compound & space group & system & functional & remark & result \\
\hline
La3NiSn & P63/mmc & (10-10) surface, 12.8 Å film & HSE06 hybrid DFT & - & density of states within about 0.2 eV of the Fermi level 0.786 states/eV per atom \\
(10$\bar{1}$0)-oriented SrLa$_2$Cu$_6$ surface & P6/mmm & thickness t = 19.1 Å & HSE06 hybrid DFT & doubtful: it includes the strain energy of another functional's geometry & surface energy 1.1 J/m² \\
MgZnBi & - & Pb substitutional on Bi (PbBi) in a sheet, 1/8 substitution & vdW-DF2 & doubtful & work function 4.5 eV \\
LaAu$_2$ & - & (110) thin film, ca. 8 Å thick & BLYP & - & density of states within about 0.2 eV of the Fermi level 0.790 states/eV per atom \\
Ta7NbC4 & P3m1 & N substituting for C (site 4 of 4), 1 in 16 & MACE-MPA-0 (machine-learned potential) & - & substitution energy -0.3 eV \\
(110)-oriented PdAg$_2$F$_5$ surface & C2/c & thickness t = 9.6 Å & HISS & - & ionization energy 6.6 eV \\
Hf$_4$TaSe$_{10}$ & P$\bar{1}$ & Ti substitutional on Hf (TiHf) (site 1 of 2), 1/8 substitution & r²SCAN+D3(BJ) & - & density of states within about 0.4 eV of the Fermi level 0.305 states/eV per atom \\
Pb$_3$SnSeTe$_3$ & P4mm & Sb substitutional on Te (SbTe) (next to 6 Pb), 1/12 substitution & r2SCAN meta-GGA & - & lattice constant a 4.518 Å; lattice constant c 12.98 Å; mean distance from the doped site to its 6 nearest neighbours 3.145 Å; change in volume per atom -0.716 % \\